beta-Si3N4, oxygen interstitial, net spin 1 μB at charge +1 and 0 μB at charge 0, in a metastable form at charge 0
functional: HSE06 + one-dimensional multiphonon theory
remark: such values missed their lab check badly, and real capture can be far faster
σp (direct multiphonon, 300 K, q = 0): 9.9e-15 cm²
σp (direct multiphonon, 150 K, q = 0): 1.5e-14 cm²
σp (direct multiphonon, 450 K, q = 0): 7.5e-15 cm²
Cp (300 K, direct multiphonon capture, defect charge q = 0 before capture): 1.1e-07 cm³/s
activation energy of the hole capture cross section near 300 K for charge state 0: -0.02 eV

wurtzite GaN in P6_3mc, no. 186, ruthenium interstitial, net spin 0 μB at charge +2 and 1 μB at charge +1
functional: r2SCAN + one-dimensional multiphonon theory with HSE06 coupling
remark: one charge is never the lowest (negative U); from an extrapolated curve; other routes probably dominate; such values missed their lab check badly, and real capture can be far faster
direct MPE electron capture cross section at 300 K (initial charge +2): 1.6e-15 cm²

diamond cubic Si, gallium at a substitutional site paired with a carbon interstitial, net spin 0 μB at charge +1 and 1 μB at charge 0, in a metastable form at charge +1
functional: r2SCAN + one-dimensional multiphonon theory with HSE06 coupling
remark: one charge would lose its carrier to a band; such values missed their lab check badly, and real capture can be far faster
σp (direct multiphonon, 300 K, q = 0): 1.2e-20 cm²

monoclinic HfO2 in P21/c, Sr on Hf's site, net spin 0 μB at charge 0 and 1 μB at charge -1, in a metastable form at charge -1
functional: DD-r2SCAN + one-dimensional multiphonon theory with HSE06 coupling
remark: one charge is never the lowest (negative U); the carrier changes its orbital on the way; one vibration describes it poorly; the host also self-traps holes; from an extrapolated curve; other routes probably dominate; such values missed their lab check badly, and real capture can be far faster
σp (direct multiphonon, 300 K, q = -1): 2.1e-24 cm²

InGaZnO4 in P2/m, no. 10, gallium vacancy defect paired with a hydrogen interstitial, with its cations ordered, net spin 1 μB at charge -1 and 0 μB at charge -2
functional: HSE06 + one-dimensional multiphonon theory
remark: one charge is never the lowest (negative U); the carrier changes its orbital on the way; depends on where the coupling is taken; such values missed their lab check badly, and real capture can be far faster
direct MPE electron capture cross section at 300 K (initial charge -1): 5.3e-20 cm²
direct MPE electron capture cross section at 150 K (initial charge -1): 8.3e-21 cm²
direct MPE electron capture cross section at 450 K (initial charge -1): 1.2e-19 cm²
Cn (300 K, direct multiphonon capture, defect charge q = -1 before capture): 1.2e-12 cm³/s
apparent activation energy for thermally activated electron capture, from σn(T) near 300 K, capture at charge -1: 0.06 eV

β-Ga2O3 in C2/m, no. 12, carbon at the oxygen position, on the O site with 3 Ga neighbours at a mean 1.87 Å, net spin 1 μB at charge +5 and 0 μB at charge +4
functional: HISS + one-dimensional multiphonon theory with HSE06 coupling
remark: it has rearranged away from the named sites; the same atoms are lower as another defect; an unsure charge correction; one vibration describes it poorly; other routes probably dominate; depends on where the coupling is taken; such values missed their lab check badly, and real capture can be far faster
direct MPE electron capture cross section at 300 K (initial charge +5): 1.4e-21 cm²

4H-SiC in P63mc, S on Si's site, on the quasi-cubic site of Si, net spin 1 μB at charge -1 and 0 μB at charge -2
functional: HSE06 + one-dimensional multiphonon theory
remark: such values missed their lab check badly, and real capture can be far faster
direct MPE electron capture cross section at 300 K (initial charge -1): 8.9e-18 cm²
direct MPE electron capture cross section at 150 K (initial charge -1): 1.4e-18 cm²
direct MPE electron capture cross section at 450 K (initial charge -1): 2.2e-17 cm²
Cn (300 K, direct multiphonon capture, defect charge q = -1 before capture): 1.7e-10 cm³/s
apparent activation energy for thermally activated electron capture, from σn(T) near 300 K, capture at charge -1: 0.06 eV

monoclinic ZrO2 in P21/c, Os on Zr's site, net spin 1 μB at charge +3 and 2 μB at charge +2
functional: DD-r2SCAN + one-dimensional multiphonon theory with HSE06 coupling
remark: the host also self-traps holes; other routes probably dominate; the repulsion is overstated; such values missed their lab check badly, and real capture can be far faster
σp (direct multiphonon, 300 K, q = +2): 2e-21 cm²

α-quartz SiO2 in P3221, interstitial Na, net spin 0 μB at charge +1 and 1 μB at charge 0
functional: DD-r2SCAN + one-dimensional multiphonon theory with HSE06 coupling
remark: one charge is never the lowest (negative U); one vibration describes it poorly; from an extrapolated curve; other routes probably dominate; such values missed their lab check badly, and real capture can be far faster
direct MPE electron capture cross section at 300 K (initial charge +1): 4.2e-18 cm²

ordered Hf0.5Zr0.5O2 in Pc, no. 7, platinum at the hafnium position, net spin 0 μB at charge 0 and 1 μB at charge -1
functional: HSE06 + one-dimensional multiphonon theory
remark: from an extrapolated curve; such values missed their lab check badly, and real capture can be far faster
direct MPE electron capture cross section at 300 K (initial charge 0): 6.7e-17 cm²
direct MPE electron capture cross section at 150 K (initial charge 0): 4e-17 cm²
direct MPE electron capture cross section at 450 K (initial charge 0): 1.2e-16 cm²
Cn (300 K, direct multiphonon capture, defect charge q = 0 before capture): 5.9e-10 cm³/s
apparent activation energy for thermally activated electron capture, from σn(T) near 300 K, capture at charge 0: 0.03 eV